{"compound": "CoGa2Zr2", "space_group": "C2/m, #12", "method": "r²SCAN", "bulk modulus [GPa]": 125}
{"compound": "Cl5Cs3Hg", "space_group": "I4/mcm, #140", "method": "r²SCAN+rVV10", "mean Bader basin volume (Cs) [Å³]": 37.4, "mean Bader basin volume (Hg) [Å³]": 24.3, "mean Bader basin volume (Cl) [Å³]": 34.8}